Calculated properties

Compound; Space group; System; Functional; Remark; Result
SrCdSi; P63/mmc; -; LDA; -; DOS within ~0.2 eV of EF 0.242 states/eV per atom
B2NP; R3m, No. 160; +1.5% (10-10) biaxial strain; PBE0; -; computed smallest direct gap 2.801 eV
ordered Cd0.4Hg0.4Zn0.2Te; Cm, No. 8; -; r2SCAN; -; lowest ω_opt(Γ) (< 0 if imaginary) 20.74 cm⁻¹
LuGeTe; P4/nmm, No. 129; -; optB88-vdW; -; formation energy from the elements -0.84 eV/atom
Hf2W3Mn; R-3m, No. 166; -; optPBE-vdW; -; DOS within ~0.2 eV of EF 0.580 states/eV per atom
Mo3Rh2Pt; P4/mmm; on the lattice of V3Rh2Pt; PBEsol; doubtful; Drude ħω_p (c-axis component) 5.072 eV
PtIr2CuAl4; P4mm; -; HISS; -; computed energy band gap 0.00 eV
TiCu2Al; Fm-3m, No. 225; -; LDA; -; "DOS within ~0.2 eV of EF 0.403 states/eV per atom; mean carrier speed at the Fermi energy 5.168 10⁵ m/s"